Crystal  System  Theory  W-O Wiberg bond order (bond to the leaving group)  Intrinsic atomic orbital charge on the central W [e]  Intrinsic atomic orbital charge on the leaving O [e]
the transition state in the aqueous cleavage of the W-O bond of WO2(OH)-OWO2OH (a cluster model of WO3) by water  1 further explicit water, in pure water, hydrolysis; at this point: W-O breaks  ωB97M-V/SMD//B3LYP-D4  0.10  2.13  -0.75